First-principles data

- two-atom system of uncharged K and Mo in free space, lowest electronic state found, relative to the separate atoms: scalar-relativistic ωB97M-V (remark: not checked against measurements) interatomic potential energy U(r) at r = 1.2 Å 55.19 eV, interatomic potential energy U(r) at r = 1.3 Å 37.46 eV, interatomic potential energy U(r) at r = 1.4 Å 25.52 eV, interatomic potential energy U(r) at r = 1.5 Å 17.29 eV, interatomic potential energy U(r) at r = 1.6 Å 11.74 eV, interatomic potential energy U(r) at r = 1.8 Å 5.645 eV
- an isolated pair of neutral O and Cr atoms, lowest electronic state found, relative to the separate atoms: scalar-relativistic Hartree-Fock (remark: not checked against measurements) interatomic potential energy U(r) at r = 0.4 Å 820.9 eV, interatomic potential energy U(r) at r = 0.45 Å 595.6 eV, interatomic potential energy U(r) at r = 0.5 Å 431.3 eV, interatomic potential energy U(r) at r = 0.6 Å 224.4 eV, interatomic potential energy U(r) at r = 0.7 Å 120.6 eV, interatomic potential energy U(r) at r = 0.8 Å 67.62 eV
- an isolated pair of neutral Be and Si atoms, lowest electronic state found, relative to the separate atoms: scalar-relativistic r2SCAN (remark: not checked against measurements) interatomic potential energy U(r) at r = 0.25 Å 930.6 eV, interatomic potential energy U(r) at r = 0.3 Å 658.5 eV, interatomic potential energy U(r) at r = 0.35 Å 474.5 eV, interatomic potential energy U(r) at r = 0.4 Å 346.1 eV, interatomic potential energy U(r) at r = 0.45 Å 255.3 eV, interatomic potential energy U(r) at r = 0.5 Å 190.9 eV
- two-atom system of uncharged Na and Tl in free space, lowest electronic state found, relative to the separate atoms: scalar-relativistic LDA (remark: not checked against measurements) interatomic potential energy U(r) at r = 0.25 Å 8488.4 eV, interatomic potential energy U(r) at r = 0.3 Å 5452.6 eV, interatomic potential energy U(r) at r = 0.35 Å 3680.6 eV, interatomic potential energy U(r) at r = 0.4 Å 2579.7 eV, interatomic potential energy U(r) at r = 0.45 Å 1851.9 eV, interatomic potential energy U(r) at r = 0.5 Å 1350.6 eV
- two-atom system of uncharged K and Tc in free space, lowest electronic state found, relative to the separate atoms: scalar-relativistic Hartree-Fock (remark: not checked against measurements) interatomic potential energy U(r) at r = 0.6 Å 849.6 eV, interatomic potential energy U(r) at r = 0.7 Å 518.0 eV, interatomic potential energy U(r) at r = 0.8 Å 316.4 eV, interatomic potential energy U(r) at r = 0.9 Å 194.8 eV, interatomic potential energy U(r) at r = 1 Å 125.6 eV, interatomic potential energy U(r) at r = 1.1 Å 83.91 eV
- an isolated pair of neutral Ru and Tl atoms, lowest electronic state found, relative to the separate atoms: scalar-relativistic MP2 (remark: not checked against measurements; lacks spin-orbit coupling, which matters here; less sure, as one determinant describes the pair poorly) interatomic potential energy U(r) at r = 1.5 Å 33.43 eV, interatomic potential energy U(r) at r = 1.6 Å 20.66 eV
- an isolated pair of neutral Mn and Br atoms, lowest electronic state found, relative to the separate atoms: scalar-relativistic Hartree-Fock (remark: not checked against measurements) interatomic potential energy U(r) at r = 0.6 Å 814.9 eV, interatomic potential energy U(r) at r = 0.7 Å 491.2 eV, interatomic potential energy U(r) at r = 0.8 Å 301.5 eV, interatomic potential energy U(r) at r = 0.9 Å 187.5 eV, interatomic potential energy U(r) at r = 1 Å 119.7 eV, interatomic potential energy U(r) at r = 1.1 Å 77.97 eV
- two-atom system of uncharged Li and Tl in free space, lowest electronic state found, relative to the separate atoms: scalar-relativistic ωB97M-V (remark: not checked against measurements; lacks spin-orbit coupling, which matters here) interatomic potential energy U(r) at r = 1.3 Å 12.43 eV, interatomic potential energy U(r) at r = 1.4 Å 8.547 eV, interatomic potential energy U(r) at r = 1.5 Å 5.869 eV, interatomic potential energy U(r) at r = 1.6 Å 4.002 eV, interatomic potential energy U(r) at r = 1.8 Å 1.789 eV, interatomic potential energy U(r) at r = 2 Å 0.657 eV
- two-atom system of uncharged B and Zr in free space, lowest electronic state found, relative to the separate atoms: scalar-relativistic CCSD(T) (remark: not checked against measurements) interatomic potential energy U(r) at r = 0.4 Å 849.2 eV, interatomic potential energy U(r) at r = 0.45 Å 614.8 eV, interatomic potential energy U(r) at r = 0.5 Å 456.1 eV, interatomic potential energy U(r) at r = 0.6 Å 266.7 eV, interatomic potential energy U(r) at r = 0.7 Å 162.7 eV, interatomic potential energy U(r) at r = 0.8 Å 99.38 eV
- two-atom system of uncharged Be and S in free space, lowest electronic state found, relative to the separate atoms: scalar-relativistic CCSD(T) (remark: not checked against measurements; less sure, as one determinant describes the pair poorly) interatomic potential energy U(r) at r = 0.07 Å 8351.2 eV
- two-atom system of uncharged As and Cs in free space, lowest electronic state found, relative to the separate atoms: scalar-relativistic PBE0 (remark: not checked against measurements) interatomic potential energy U(r) at r = 0.3 Å 10587.0 eV, interatomic potential energy U(r) at r = 0.35 Å 7195.4 eV, interatomic potential energy U(r) at r = 0.4 Å 5002.7 eV, interatomic potential energy U(r) at r = 0.45 Å 3522.3 eV, interatomic potential energy U(r) at r = 0.5 Å 2566.5 eV, interatomic potential energy U(r) at r = 0.6 Å 1465.2 eV
- two-atom system of uncharged P and Cs in free space, lowest electronic state found, relative to the separate atoms: scalar-relativistic LDA (remark: not checked against measurements) interatomic potential energy U(r) at r = 0.6 Å 879.5 eV, interatomic potential energy U(r) at r = 0.7 Å 532.3 eV, interatomic potential energy U(r) at r = 0.8 Å 337.8 eV, interatomic potential energy U(r) at r = 0.9 Å 226.9 eV, interatomic potential energy U(r) at r = 1 Å 157.9 eV, interatomic potential energy U(r) at r = 1.1 Å 108.9 eV